Compound  Symmetry  Theory  Result
CoHPO3·H2O  Pca21  r²SCAN+U+rVV10  elastic constant (C44) 12.4 GPa; elastic constant (C55) 31.5 GPa; elastic constant (C66) 27.9 GPa
aluminum thiophosphate (AlPS4)  I222, no. 23  r²SCAN+rVV10  elastic constant (C44) 10.1 GPa; elastic constant (C55) 8.3 GPa; elastic constant (C66) 2.4 GPa
NdZn2  Imma, no. 74  r²SCAN  elastic constant (C44) 21.6 GPa; elastic constant (C55) 38.6 GPa; elastic constant (C66) 19.2 GPa
Nb2O23Rb4Si8  P-1, no. 2  r²SCAN  elastic constant (C11) 129 GPa; elastic constant (C12) 15.9 GPa; elastic constant (C13) 48.7 GPa; elastic constant (C22) 80.4 GPa; elastic constant (C23) -9.6 GPa; elastic constant (C33) 133 GPa
La2Co4GeSi3  P4mm  r²SCAN  elastic constant (C11) 222 GPa; elastic constant (C12) 50.8 GPa; elastic constant (C13) 79.6 GPa; elastic constant (C33) 133 GPa; elastic constant (C44) 92.2 GPa; elastic constant (C66) 78.8 GPa
In2Pd3PtY2  P3m1, no. 156  r²SCAN  elastic constant (C11) 171 GPa; elastic constant (C12) 102 GPa; elastic constant (C13) 83.9 GPa; elastic constant (C33) 154 GPa; elastic constant (C44) 34.4 GPa; elastic constant (C14) -0.7 GPa
IrTh  Cmcm, no. 63  r²SCAN  elastic constant (C44) 41.5 GPa; elastic constant (C55) 41.0 GPa; elastic constant (C66) 2.4 GPa
Au2CuSc  Pmmn, no. 59  r²SCAN  elastic constant (C44) 42.1 GPa; elastic constant (C55) 32.9 GPa; elastic constant (C66) 36.0 GPa
TaNb2In  Cmmm  r²SCAN  elastic constant (C11) 221 GPa; elastic constant (C12) 157 GPa; elastic constant (C13) 112 GPa; elastic constant (C22) 205 GPa; elastic constant (C23) 102 GPa; elastic constant (C33) 248 GPa
Pd8Te  I4/mmm, no. 139  r²SCAN  elastic constant (C11) 253 GPa; elastic constant (C12) 101 GPa; elastic constant (C13) 157 GPa; elastic constant (C33) 193 GPa; elastic constant (C44) 54.7 GPa; elastic constant (C66) 6.0 GPa
Ni2PtSi  Fmmm, no. 69  r²SCAN  elastic constant (C11) 295 GPa; elastic constant (C12) 180 GPa; elastic constant (C13) 190 GPa; elastic constant (C22) 340 GPa; elastic constant (C23) 191 GPa; elastic constant (C33) 308 GPa
Al9BaMn2  P6/mmm, no. 191  r²SCAN  elastic constant (C11) 142 GPa; elastic constant (C12) 51.8 GPa; elastic constant (C13) 31.8 GPa; elastic constant (C33) 134 GPa; elastic constant (C44) 65.4 GPa